Calculated properties

crystal	symmetry	case	method	remark	E_f [eV]
cubic ordered Sr0.25Ca0.75Pb3	No. 229	neutral vacant Pb site, relative to the pure elements, supercell of 32 atoms	PBE	doubtful	0.84
tetragonal CSi3	No. 115	neutral vacant Si site (next to 4 Si), 32-atom host supercell, Si-rich regime	PBEsol	-	-1.00
Mg5ZnO6	Cm	neutral Mg vacancy (site 4 of 5), 36-atom cell, from the pure elements	PBEsol	-	8.17
C15 ZrMo2	No. 227	neutral interstitial B, 24-atom host supercell, Zr-rich regime	PBEsol	-	1.32
rhodochrosite (manganous carbonate)	-	neutral interstitial O, relative to the pure elements, supercell of 40 atoms	r2SCAN+rVV10	doubtful: it includes the strain energy of another functional's geometry	2.45
Zr4H7O	P-43m	neutral Zr vacancy, 24-atom cell, from the pure elements	PBE	-	2.85
Pu2C3-type dilanthanum tricarbide	-	neutral vacant C site, 40-atom host supercell, La-rich regime	PBE+D3(BJ)	doubtful: it includes the strain energy of another functional's geometry	0.75
rhombohedral InBP2	No. 160	neutral P antisite on the B site, relative to the pure elements, supercell of 28 atoms	PBEsol	-	0.24
tetragonal SrCu2Sb2	No. 129	neutral vacant Sb site (5-fold site), relative to the pure elements, supercell of 30 atoms	PBE+D3	doubtful: it includes the strain energy of another functional's geometry	2.57
monoclinic Sn2Ge5Si5	No. 6	neutral vacant Ge site (site 3 of 5), relative to the pure elements, supercell of 24 atoms	vdW-DF-C09	doubtful	2.20
cinnabar-type mercury(II) selenide	-	neutral Se antisite on the Hg site, 24-atom host supercell, Se-rich regime	PBEsol	-	0.82
orthorhombic ordered Sn0.25Ge0.125Si0.625	No. 35	neutral Si antisite on the Sn site, relative to the pure elements, supercell of 32 atoms	r²SCAN	-	-0.28
tetragonal Ba2NbTiO6	No. 123	neutral vacant Ba site, relative to the pure elements, supercell of 30 atoms	MACE-MPA-0 (machine-learned potential)	-	2.92
CdHg2Zn3Te6	P3m1	neutral Cd-on-Hg antisite (site 2 of 2), 36-atom cell, from the pure elements	PBE	doubtful: it includes the strain energy of another functional's geometry	-0.57
monoclinic ordered Hf0.5Zr0.5SSe	No. 6	neutral S antisite on the Se site (next to 2 Hf and 1 Zr), relative to the pure elements, supercell of 24 atoms	PET-OMAD-S+D3(BJ) (machine-learned potential)	-	-0.59
orthorhombic Cd2ZnS3	No. 36	neutral Cd antisite on the Zn site, relative to the pure elements, supercell of 24 atoms	LDA	doubtful: it includes the strain energy of another functional's geometry	0.02